Simulation summary

LDA predicts that A15 Ti3Pd has a heat of formation of -0.40 eV/atom.
MACE-MPA-0 (machine-learned potential) predicts that Zn2HgSTe2 (space group Imm2) (remark: without LO-TO splitting) has a highest optical phonon frequency at Γ of 225 1/cm.
LDA predicts that chalcopyrite cadmium tin arsenide ([110] axis strained by +3%, remaining dimensions unchanged) has an energy relative to the unstrained structure of 7.383 meV/atom and an axial stress under uniaxial loading (tensile positive) of 2.832 GPa.
Experiment gives unstrained GaN (P63mc) a band gap of 3.4 eV (bulk). LDA predicts that GaN (gallium nitride) (space group R3m) (biaxially strained by +1.6% in the (0001) plane, cell otherwise fixed) has a theoretical minimum direct band gap of 1.594 eV.